crystal  symmetry  system  method  calculated bandgap [eV]
Ag7In24GeBAs16Se15  Cm  -  HSEsol  0.00
Cu15AgGd16O48  C2/m, no. 12  -  HSE06  1.53
La6Cs2Ge5Se7  P-62m, no. 189  -  r2SCAN  0.00
ScLuO3  Ibca, no. 73  -  HSE06  5.67
Ru2Ba5O10  P6_3/mmc, no. 194  -  HSE06  2.34
Cu8Ba8KP8  P2/m, no. 10  -  HSE06  0.00
Ca4Al2Sb2Se3  P-3m1  -  HSE06  0.84
LaSr12Ba4SbS16  P-1, no. 2  -  HSE06  1.72
β-SnF2  P2_12_12_1, no. 19  -  HSE06  4.21
ordered Hf0.4Zr0.6Ge  Pnma, no. 62  -  r2SCAN  0.00
Zr4Sr23LiO32  Cm, no. 8  -  PBE0  0.00
ThCu2I6  C2/m, no. 12  -  HSE06  3.19
Y6Ti17O43  F-43m  -  HSE06  3.38
NaBC  P-6m2, no. 187  -  HSE06  0.92
La6Sc4Ga3Al2O24B  C2, no. 5  -  HSE06  4.79
ordered Mg0.75Zn0.25O  Cm, no. 8  -  r2SCAN  3.21
Li8Cu7In16S32  P-4  no spin  r2SCAN  0.00
Re2Zn4Te5O26  P-3, no. 147  -  HSEsol  2.70
Mn3Lu2O7  Pnnm, no. 58  -  HSE06  2.26
MgLiAs  F-43m, no. 216  -  HSE06  1.94
K2Si2O5  I4/mcm  -  HSE06  4.89
SnPb3O5  Pmc2_1, no. 26  -  r2SCAN  2.55
NbAlBa2O6  P-3m1, no. 164  -  HSE06  4.28
Ba4Sn3O10  I4/mmm  -  HSE06  3.21
AuHf2P3O12  R-3c, no. 167  -  HSE06  4.03
KZr2V3O12  R-3c  -  r2SCAN  3.26
Hf2CsSb2O  P4/mmm, no. 123  -  r2SCAN  0.00
Al2Nb3Sc2Si2  Pnma, no. 62  -  r2SCAN  0.00
NH4C2HO4N6  P2_1/c, no. 14  -  HSE06  3.29
Pd11GdCa3NaO16  Cm, no. 8  -  HSE06  0.70
MgYLiSe3  C2/m, no. 12  -  HSE06 with spin-orbit coupling  2.53
NaAs4S6Br  C2/m, no. 12  -  HSE06+D3  2.18